Simulation summary

Compound; Space group; Method; Remark; Bulk modulus K [GPa]
Cu3AuAg2Zn8; Pm, monoclinic; PET-OMat-S (machine-learned potential); -; 78
CsRbScAgF6; R3, rhombohedral; DFT-PBEsol; -; 49
MnPt2Se6; C2/m, monoclinic; rVV10; -; 36
ScZnIn; P6_3mc, hexagonal; MACE-MPA-0 (machine-learned potential); -; 72
Mg3Pb4Se7; C2/m, monoclinic; PET-OMAD-S (machine-learned potential); -; 49
HfTa2WC4; R3m, rhombohedral; PET-OMat-S (machine-learned potential); -; 305
Sr2CrNbO6; Fm-3m; DFT-PBEsol; not the ground state; 182
Ni5Cu4; I4/mmm, tetragonal; MEAM (force field); -; 167
Cu2HgGeTe2S2; Fmm2, orthorhombic; PET-OMat-S (machine-learned potential); -; 52
MgY2Ni; P4/mmm, tetragonal; DFT-PBEsol; -; 56
YInS2; R3m, rhombohedral; DFT-PBEsol; -; 46
YSc2Hf3N6; C2/m, monoclinic; PET-MAD-S 1.6 (machine-learned potential); -; 219